Simulation summary

Task: estimate the SevenNet-0 (machine-learned potential) result for La2PdCuGe2 [P-6m2] (+2.4% uniaxial strain along [1-100]).
Answer: softest optical mode frequency at q = 0 (negative if unstable) 38.36 cm^-1

Task: estimate the optB88-vdW result for La2Cu2GeSi [P4mm, no. 99].
Answer: average volume per atom 21.7 Å³/atom

Task: estimate the GGA-PBEsol result for CoSnCl2F4 [P-1, no. 2] (remark: doubtful: the gap is so narrow that the bands may be inverted).
Answer: conduction-band effective mass 9.01 m₀

Task: estimate the LDA+SOC result for Ba2CuZnGa2 [P-6m2, no. 187] (remark: doubtful: it includes the strain energy of another functional's geometry).
Answer: ΔHf -0.23 eV per atom

Q: What does DFT-LDA give for L12 Pt3Ag (uniaxial strain ε = +0.8% along [001])?
A: The average Fermi velocity is 4.446 10⁵ m/s, the E_strain is 0.316 meV per atom and the uniaxial stress σ (positive in tension) is 0.909 GPa.

Q: What does HSE give for CdCo3Ge2 [P6/mmm, no. 191] (remark: doubtful: it includes the strain energy of another functional's geometry)?
A: The ΔHf is 0.00 eV per atom.

Task: estimate the HSE result for Al4SbBi3 [P-43m, no. 215].
Answer: c44 35.94 GPa, Poisson's ratio (Voigt–Reuss–Hill average) 0.255, longitudinal wave velocity of the polycrystalline aggregate 3.887 km s⁻¹, polycrystalline shear wave velocity 2.230 km s⁻¹ and Debye temperature (elastic) 234.0 K

Task: estimate the r2SCAN+rVV10 result for Sc3Tl2InSe6 [C2/m, no. 12].
Answer: computed Eg^dir 1.099 eV

Task: estimate the r²SCAN result for MnHfO3 [R-3, no. 148] (remark: without LO-TO splitting).
Answer: top zone-centre optical mode 651 cm^-1

Task: estimate the rev-vdW-DF2 result for γ-indium monoselenide (under biaxial strain of -3% in the (0001) plane) (remark: without LO-TO splitting).
Answer: top zone-centre optical mode 229 cm^-1
Experiment gives unstrained InSe (γ (3R), R3m) a highest zone-centre phonon of 225 cm⁻¹ (single crystal, A1 nonpolar mode, Raman scattering).

Q: What does r²SCAN give for BaAg2F8 [I422] (remark: without LO-TO splitting)?
A: The top zone-centre optical mode is 586 cm^-1.

Q: What does GGA-PBEsol give for Al4P3As [P-4m2, no. 115] (uniaxial strain ε = +1.6% along [100])?
A: The average volume per atom is 21.3 Å³/atom.

Q: What does PET-OMAD-S (machine-learned potential) give for Mg4Ag3In [P4/mmm, no. 123]?
A: The c44 is 46.26 GPa, the Poisson's ratio (Voigt–Reuss–Hill average) is 0.354, the longitudinal wave velocity of the polycrystalline aggregate is 3.819 km s⁻¹, the polycrystalline shear wave velocity is 1.815 km s⁻¹ and the Debye temperature (elastic) is 229.1 K.

Task: estimate the r²SCAN result for SnSi6C [P-42m, no. 111] (under biaxial strain of +2.4% in the (001) plane).
Answer: E_strain 10.84 meV per atom and mean in-plane stress (negative in compression) 3.794 GPa

Q: What does r2SCAN+rVV10 give for Mo3Te2SSe3 [Cm, no. 8]?
A: The ΔHf is -0.65 eV per atom.

Task: estimate the r2SCAN+SOC result for SrCu4P2 [R-3m].
Answer: density of states N(E) averaged over approximately EF ± 0.2 eV 0.203 states/eV per atom